First-principles data

Crystal	Symmetry	System	Theory	Remark	³¹P Fermi contact hyperfine constant [MHz]	Dipolar ³¹P hyperfine coupling T (A∥ = A_iso + 2T) [MHz]
HfSiO4	I41/amd, no. 141	V_Hf–P_Si, charge 0, spin 1/2, about C1 symmetry, nucleus: P with 4 O at 1.50 to 1.56 Å, part of the defect, 4.4 Å from the atom with the most spin	PBEsol on HSE06 geometries	this charge is never the stable one; the isotropic part lacks core polarization; in a test radical the isotropic part was over 25% off the all-electron value	-1.40	0.28
GaP	-	P_Ga, charge +1, spin 1/2, about C3v symmetry, nucleus: P with 3 Ga at 2.34 to 2.35 Å and 1 P at 2.57 Å, with the most spin	DD-PBE0 on HSE06 geometries	the isotropic part lacks core polarization	587	122
zircon-type ZrSiO4	-	V_Zr–P_Si, charge 0, spin 1/2, about C1 symmetry, nucleus: P with 4 O at 1.50 to 1.57 Å, part of the defect, 3.28 Å from the atom with the most spin	DD-PBE0 on HSE06 geometries	this charge is never the stable one; the isotropic part lacks core polarization	-0.80	0.74
sinoite (Si2N2O)	-	P_Si–B_Si, charge -1, spin 1/2, about C1 symmetry, nucleus: P with 1 O at 1.65 Å and 3 N at 1.68 to 1.74 Å, part of the defect and with the most spin	r2SCAN on HSE06 geometries	this charge is never the stable one; the isotropic part lacks core polarization	1622	123
α-quartz SiO2	P3221	P on Si's site next to S on O's site, charge 0, spin 1/2, about C1 symmetry, nucleus: P with 3 O at 1.59 to 1.63 Å and 1 S at 2.23 Å, part of the defect and with the most spin	DD-PBE0 on HSE06 geometries	this charge is never the stable one; the isotropic part lacks core polarization	2800	120